First-principles data

At the DFT (r2SCAN) level, intermetallic Zr2CoNi5 [Amm2] shows a maximum local magnetic moment of 1.26 μB, a magnetic polarization J of 0.00 T, a Fermi-level spin polarization magnitude of 0.0 % and an energetic preference for ferromagnetism over the lowest-lying alternative ordering of -28 meV per magnetic atom.
At the DFT (r2SCAN) level, intermetallic PdPb2 [P-3m1] shows a theoretical density of 11.35 g/cc, a decomposition energy (negative if stable) of 66 meV per atom, a cohesive energy (E_coh) of 3.40 eV/atom and a density of states at the Fermi energy of 0.44 per eV per atom.
At the r2SCAN+rVV10 level, BaSrSb (barium strontium antimonide) [I4/mmm] shows an E_form of -1.12 eV/atom.
According to r2SCAN+rVV10, LiTl2InCl6 (lithium thallium indium chloride) [I4/m] has a theoretical density of 4.96 g/cc and a cohesive energy (E_coh) of 3.21 eV/atom.
According to hybrid DFT (HSE06), BaPbTi2O6 (barium lead titanium oxide) [P4mm] has a computed smallest direct gap of 3.63 eV.
According to DFT (r2SCAN), Si: silicon with 3 B added and 1 Si removed, in charge state −1, structure 6246b9 has an energy referenced to the starting point of 0.12 eV.
According to DFT (PBE), the (001) surface plane of SrNi2Ge2 (strontium nickel germanide) [I4/mmm] (non-spin-polarized) has a γ_surf of 0.89 J/m2.
At the r2SCAN+rVV10 level, Sr2ThC6 (strontium thorium carbide) [P21/c] shows a net magnetization of 0.00 μB/atom.
At the DFT (r2SCAN) level, intermetallic HfCd [P4/nmm] shows a net magnetization of 0.00 μB/atom.
According to r2SCAN+rVV10, Ce2MoN3 (cerium molybdenum nitride) [Immm] has a net magnetization of 0.00 μB/atom.
According to DFT (r2SCAN), NaAlTi2O6 [P-3] has a net magnetization of 0.00 μB/atom.
At the DD-RSH-CAM with spin-orbit coupling level, TlSbF6 [R-3] shows a computed band gap of 7.51 eV.